Simulation summary

1. Ti$_{3}$Si(20$\bar{2}$1) surface (P6$_{3}$/mmc, no. 194): r2SCAN specific surface energy 2.00 J m⁻²